1. aluminum nitride (AlN), V_Al-Ge_Al associate, charge -1, spin 1/2, about Cs symmetry, nucleus: N with 4 Al at 1.88 to 1.93 Å, 2.86 Å from the atom with the most spin, mean of 2 alike: HSE ¹⁴N Fermi contact hyperfine constant 4.28 MHz, ¹⁴N dipolar HFCC A_dip (A∥ = A_iso + 2A_dip) 2.14 MHz, ¹⁴N nuclear quadrupole coupling constant 0.13 MHz, asymmetry of the EFG tensor 0.74, net unpaired spin inside the atomic Voronoi polyhedron 0.036 electrons, atomic s spin population ρ_s (PAW sphere) 0.002 electrons
2. h-boron nitride, C_B-C_B associate, at the measured lattice, charge +1, spin 1/2, about C2v symmetry, nucleus: N with 2 C at 1.39 Å and 1 B at 1.52 Å, 1.39 Å from the atom with the most spin: r²SCAN on HSE06 geometries (remark: in a test radical the isotropic part was over 25% off the all-electron value) ¹⁴N Fermi contact hyperfine constant -11.5 MHz, ¹⁴N dipolar HFCC A_dip (A∥ = A_iso + 2A_dip) -2.85 MHz
3. wurtzite GaN in P63mc, Pt on Ga's site, charge -1, spin 1, about C3v symmetry, nucleus: N with 4 Ga at 1.93 to 1.96 Å, 4.96 Å from the atom with the most spin, mean of 6 alike: DD-PBE0 on HSE06 geometries ¹⁴N Fermi contact hyperfine constant 2.04 MHz, ¹⁴N dipolar HFCC A_dip (A∥ = A_iso + 2A_dip) 0.27 MHz, ¹⁴N nuclear quadrupole coupling constant -0.15 MHz, net unpaired spin inside the atomic Voronoi polyhedron 0.010 electrons